Simulation summary

compound; case; functional; remark; ω_harm of the guest (highest mode, fixed host) [1/cm]; harmonic wavenumber ν̃ of the 2nd highest guest mode in a rigid glass matrix [1/cm]
amorphous phase of SiO2; one Xe atom, saddle point at a single cell's diffusion bottleneck, in an Si8O8 ring, centered 2.06 Å from the closest atom of the guest-free glass, closest contact d(Xe–O) = 2.79 Å; r2SCAN+rVV10; a learned potential made the glass; 150; 110